{"compound": "monoclinic F6SnTi", "space_group": "C2/c, No. 15", "method": "r²SCAN", "effective LO phonon energy ħω_LO [meV]": 43}